monoclinic HfO$_{2}$, copper interstitial complexed with a nitrogen-on-oxygen substitution, charge +2, on the O site with 3 Hf at 2.04 to 2.14 Å, atom: N with 1 Cu at 1.84 Å and 3 Hf at 2.15 to 2.20 Å, part of the defect by r²SCAN ΔSCF (remark: such values missed their lab check) => core-level N 1s binding-energy shift (relative to N on O's site at charge -1) 1.48 eV, initial-state part of the N 1s shift (relative to N on O's site at charge -1) 1.85 eV, final-state (screening) part of the N 1s shift (relative to N on O's site at charge -1) -0.37 eV
TMS-functionalized α-cristobalite SiO$_{2}$(101) with 2.4 O-TMS and 2.4 OH per nm², N atom (in a molecule with no bond to the surface; bonded to 2 C and Hf; one of 3 alike) of intact adsorbed HfCp(NMe2)3, coverage 0.61 per nm² by r²SCAN ΔSCF on r²SCAN+rVV10 geometries (remark: not checked against measurements; one of several forms of this termination) => core-level N 1s binding-energy shift (relative to N bonded to 2 C and Hf in gaseous HfCp(NMe2)3, a mean over 3 such atoms) -0.77 eV, initial-state part of the N 1s shift (relative to N bonded to 2 C and Hf in gaseous HfCp(NMe2)3, a mean over 3 such atoms) -0.17 eV, final-state (screening) part of the N 1s shift (relative to N bonded to 2 C and Hf in gaseous HfCp(NMe2)3, a mean over 3 such atoms) -0.60 eV
w-AlN, magnesium-on-aluminum substitution complexed with a hafnium-on-aluminum substitution, charge 0, atom: N with 2 Al at 1.86 Å, 1 Hf at 1.98 Å and 1 Mg at 2.07 Å, 2.0 Å from the defect by PBEsol ΔSCF on r²SCAN geometries (remark: such values missed their lab check) => core-level N 1s binding-energy shift (relative to the perfect crystal) -0.33 eV
SiO$_{2}$-on-Si$_{3}$N$_{4}$ structure, N atom (bonded to 2 Si at 1.66 to 1.70 Å and 1 As at 2.04 Å; bonded to the added As; 1.8 Å into the amorphous Si3N4 from the interface) at a Si dangling bond (backed by two N and one O) with As in place of the Si (charge 0; 0.4 Å into the amorphous Si3N4 from the interface) in a stack by HSE06 ΔSCF (remark: atoms' shifts narrowly missed their lab check; one small model of the interface) => core-level N 1s binding-energy shift (relative to the same atom without the defect) -0.31 eV
Si$_{2}$N$_{2}$O/Si(001) interface, N atom (bonded to 1 H at 1.03 Å and 3 Si at 1.83 to 1.93 Å; 4.6 Å from the defect's centre; 4.7 Å into the amorphous Si2N2O from the other interface) at an O vacancy (charge +2; 2.8 Å into the amorphous Si2N2O from the interface) in a stack by PBEsol ΔSCF on HSE06 geometries (remark: atoms' shifts narrowly missed their lab check; one small model of the interface) => core-level N 1s binding-energy shift (relative to the same atom without the defect) 2.30 eV, initial-state part of the N 1s shift (relative to the same atom without the defect) 2.52 eV, final-state (screening) part of the N 1s shift (relative to the same atom without the defect) -0.22 eV
zincblende GaP, phosphorus monovacancy complexed with a nitrogen-on-phosphorus substitution, charge -1, atom: N with 4 Ga at 2.02 to 2.08 Å, part of the defect by PBEsol ΔSCF on r²SCAN geometries (remark: such values missed their lab check; one k-point can split like atoms by about 0.3 eV) => core-level N 1s binding-energy shift (relative to N on P's site at charge 0) -0.51 eV
pseudomorphic Al0.25Ga0.75N on GaN(0001), N atom (bonded to 1 H at 1.00 Å and 3 Ga at 1.96 Å; bonded to the added H; 3.9 Å into the GaN from the interface at the Ga face (0001) of GaN) at interstitial H (charge +1; 5.0 Å into the GaN from the interface at the Ga face (0001) of GaN) in a stack by r²SCAN ΔSCF on HSE06 geometries (remark: atoms' shifts narrowly missed their lab check; one small model of the interface; the alloy is an ordered stand-in) => core-level N 1s binding-energy shift (relative to the mean line inside the GaN without the defect) 1.28 eV
bare diamond(100), with symmetric dimers (2×1), N atom (in C8H23HfN4; bonded to 2 C and Hf, and to C of the surface) of reacted Hf(NMe2)4 (split into C8H23HfN4 (on C) and H (on C)), coverage 0.99 per nm² by PBEsol ΔSCF on r²SCAN+rVV10 geometries (remark: not checked against measurements; other products may be lower) => core-level N 1s binding-energy shift (relative to N bonded to 2 C and Hf in gaseous Hf(NMe2)4) 1.82 eV
(0001)-oriented hexagonal La$_{2}$O$_{3}$ with a hydroxylated surface carrying 10.0 OH sites per nm², N atom (in C7H12NOZr; bonded to 2 C and Zr; accepting an H bond from O) of the adsorbed product of the step O-Zr(C5H5)(NMe2)2* + H2O → O-Zr(C5H5)(NMe2)(OH)* + HNMe2 (earlier: ZrCp(NMe2)3 binds at O-H and loses NMe2 as HNMe2), coverage 0.83 per nm² by r²SCAN ΔSCF on r²SCAN+rVV10 geometries (remark: not checked against measurements; one of several forms of this termination; the surface is metastable, as it has a lower form; the product may have lower forms; a little less sure, as it converged slowly) => core-level N 1s binding-energy shift (relative to N bonded to 2 C and Zr in gaseous ZrCp(NMe2)3, a mean over 3 such atoms) -1.89 eV, final-state (screening) part of the N 1s shift (relative to N bonded to 2 C and Zr in gaseous ZrCp(NMe2)3, a mean over 3 such atoms) -0.71 eV
α-Al$_{2}$O$_{3}$(0001) after hydroxylation, with 5.1 OH/nm² in terminal and 5.1 OH/nm² in bridging positions, N atom (in C6H8N, which has no bond to the surface; bonded to 3 H and C; donating 3 H bonds to O) of reacted aniline (turned into C6H8N (with H from the slab, with no bond to the surface)), coverage 0.73 per nm² by HSE06 ΔSCF on r²SCAN+rVV10 geometries (remark: not checked against measurements; other products may be lower) => core-level N 1s binding-energy shift (relative to N bonded to 2 H and C in gaseous aniline) 1.71 eV
hydroxyl-terminated wurtzite ZnO(0001) with bridging OH at a surface density of 5.6 nm⁻², N atom (in C4H12InN2; bonded to 2 C and In, and to Zn of the surface) of the adsorbed product of the step O-H* + In(NMe2)3 → O-In(NMe2)2* + HNMe2, coverage 0.92 per nm² by r²SCAN ΔSCF on r²SCAN+rVV10 geometries (remark: not checked against measurements; the slab has an unscreened polarization field; the product may have lower forms) => core-level N 1s binding-energy shift (relative to N bonded to 2 C and In in gaseous In(NMe2)3) -1.93 eV, initial-state part of the N 1s shift (relative to N bonded to 2 C and In in gaseous In(NMe2)3) -0.84 eV, final-state (screening) part of the N 1s shift (relative to N bonded to 2 C and In in gaseous In(NMe2)3) -1.09 eV
NH$_{2}$/NH-terminated β-Si$_{3}$N$_{4}$(0001) with 6.0 NH$_{2}$ nm⁻² and 6.0 NH nm⁻², N atom (in a molecule with no bond to the surface; bonded to 2 C and Ta; one of 3 alike) of intact adsorbed Ta(NtBu)(NEt2)3, coverage 0.67 per nm² by PBEsol ΔSCF on r²SCAN+rVV10 geometries (remark: not checked against measurements) => core-level N 1s binding-energy shift (relative to N bonded to 2 C and Ta in gaseous Ta(NtBu)(NEt2)3) -0.80 eV